CaCuSn (P$\bar{6}$2m, hexagonal) by HSE06 -> computed E$_{g}$ 0.00 eV